[HSE06] bromellite (BeO), S substitutional on O: S–Be nearest-neighbour bond length for charge 0 = 1.91 Å, displacement of S from the lattice site in charge state 0 = 0.02 Å, S–Be nearest-neighbour bond length for charge -2 = 1.91 Å, displacement of S from the lattice site in charge state -2 = 0.10 Å